First-principles data

NbSbO4 (No. 2) by r2SCAN → energy of formation -2.27 eV per atom
scheelite-type CaZnF4 by r2SCAN+rVV10 → energy of formation -3.44 eV per atom
MgZn7O8 (Cm) by HSE06 → energy of formation -1.69 eV per atom
Ag16Zn8ZrSi7Se32 (No. 82) by r2SCANh → energy of formation -0.55 eV per atom
inverse perovskite Sr3GeO (No. 62) by r2SCAN → energy of formation -1.60 eV per atom
Ba9Ca17MnO27 (No. 156) by r2SCAN0 → energy of formation -2.92 eV per atom
BaErAl3SiO3N4 (No. 186) by r2SCAN+rVV10 → energy of formation -2.41 eV per atom
Ca8O7(O2) (No. 71), no spin by r2SCAN → energy of formation -2.96 eV per atom
Cs4HfSe4 (No. 121) by r2SCAN+rVV10 → energy of formation -1.53 eV per atom
ZnSnBiAs (No. 160) by r2SCAN+rVV10 → energy of formation 0.03 eV per atom
Pr4ZnSi3 (No. 25) by r2SCAN → energy of formation -0.69 eV per atom
Cu24P7NSe16S16 (No. 8) by r2SCANh → energy of formation -0.25 eV per atom
LaCuTeS (No. 14) by r2SCANh → energy of formation -1.58 eV per atom
beta-NaVO3 (Pnma) by r2SCAN+rVV10 → energy of formation -2.51 eV per atom [lab value: NaVO3 (monoclinic, C2/c): formation enthalpy = -1145 kJ/mol (298 K)]
6H-barium ruthenium trioxide (No. 194) by r2SCAN → energy of formation -2.04 eV per atom
CdIn2GeAs4 (No. 82) by r2SCAN+rVV10 → energy of formation -0.23 eV per atom